Calculated properties

formula, system, theory, remark, result
a-InGaZnO4 obtained at a quenching rate of 3 K ps⁻¹, "In atom (neighbours O at 2.09, 2.11, 2.13, 2.18 and 2.23 Å; nearest metal Zn at 2.97 Å; 2.16 Å from the defect) at an O vacancy holding one H (charge 0; as H on metal; the missing O was bonded to 3 In; nearest metals In at 2.1 Å, In at 2.1 Å, In at 2.2 Å, Zn at 2.9 Å and Ga at 3.5 Å)", HSE06 on r2SCAN geometries, a learned potential made the glass; it may ionize in a larger cell; this form is never the stable one in HSE06, spin-up minus spin-down s-electron count in the atomic PAW sphere 0.032 electrons; p-orbital spin population in the atom's PAW sphere 0.027 electrons; d-projected spin population within the atomic PAW sphere 0.007 electrons
bare Cu(111), "reaction [C4H9S]* + Ru(tmm)(CO)3 → [C4H9S]Ru(tmm)(CO)2* + CO (Ru(tmm)(CO)3 = tricarbonyl(trimethylenemethane)ruthenium) at a full inhibitor layer of butanethiol (bound by BuSH → C4H9S* + ½ H2; 6.1 per nm²), less one molecule per cell,, 1.48 nm² cell, gas at 10 Pa", transition-state theory on rev-vdW-DF2//r2SCAN+rVV10, not checked against measurements; with estimated vibrations, "E_a,des of the gaseous product at 250 °C (Arrhenius) 0.47 eV; 250 °C desorption rate constant of the gaseous product, as log10(k/s⁻¹) 9.5"
sinoite (disilicon dinitride oxide), "vacant Si site next to a substitutional F impurity at the O site, charge -2, spin 1/2, about C1 symmetry, nucleus: N with 3 Si at 1.72 to 1.76 Å, 2.63 Å from the atom with the most spin", PBEsol on HSE06 geometries, -, ¹⁴N isotropic hyperfine coupling constant 7.22 MHz; dipolar hyperfine coupling T of ¹⁴N (A∥ = A_iso + 2T) 3.05 MHz; e²Qq/h (¹⁴N) -1.95 MHz; N↑ − N↓ in the atom's Voronoi cell 0.057 electrons
2H-phase WS2 (P63/mmc) with 12.5% substitution of Ta for W (dopant density 2.3×10²¹ cm⁻³), "bulk layered structure, periodically repeated neutral impurities, r2SCAN+rVV10 lattice of the pure host, spin-orbit coupling not included", TASK on r2SCAN+rVV10 geometries, the same calculation in HSE06 missed its lab check, optical effective mass along c of the undoped host in the rigid-band approximation at the same hole concentration 1.17 m₀; optical mass for E ⊥ c in the rigid-band model of the undoped crystal at matched hole density 0.724 m₀